First-principles data

Calculations on a neutral Ti vacancy (15-fold site) in Ti7Nb3Ga3Sb3 in P-62m (32-atom cell) with HSE06 yield an electronic DOS in a window of about ±0.4 eV centered on the Fermi energy of 0.545 states/eV per atom.
With HSE06, we obtain for a neutral Sb vacancy (5-fold site) in Sr2YRh4Sb3 in P-4m2 (30-atom cell) an electronic DOS in a window of about ±0.4 eV centered on the Fermi energy of 0.467 states/eV per atom.
Calculations on Zn on the Pd site in PtPdCu6 in P4/mmm (sublattice concentration 1/4) with HSE06 yield an electronic DOS in a window of about ±0.4 eV centered on the Fermi energy of 0.213 states/eV per atom.
With HSE12s, we obtain for a neutral Sc interstitial in Sc8Ta in I4/mmm (27-atom cell) an electronic DOS in a window of about ±0.4 eV centered on the Fermi energy of 0.944 states/eV per atom.
With AM05, we obtain for a neutral missing Sr atom (17-fold site) in Sr3Mg9Zn2 in Immm (cell size N_atoms = 42) an electronic DOS in a window of about ±0.4 eV centered on the Fermi energy of 0.568 states/eV per atom.
With PBEsol, we obtain for Zn substituting for Cd in YbCdGe in P31m (1 in 9) (remark: doubtful: two programs disagree under PBEsol) an electronic DOS in a window of about ±0.4 eV centered on the Fermi energy of 3.247 states/eV per atom.
With r²SCAN, we obtain for a neutral interstitial H atom in Fe2Pt3Ni3 in Pmmm (cell size N_atoms = 32) an electronic DOS in a window of about ±0.4 eV centered on the Fermi energy of 0.629 states/eV per atom, a degree of spin polarisation around EF of -60.43 %, a net magnetic moment of the simulation cell (spin only) of 41.07 μB and a highest spin magnetic moment among all atomic sites of 3.433 μB.
Calculations on a neutral Te antisite on the S site (site 1 of 7) in ordered NbWS3.5Te0.5 in P3m1 (cell size N_atoms = 36) with HSE12s yield an electronic DOS in a window of about ±0.4 eV centered on the Fermi energy of 0.389 states/eV per atom.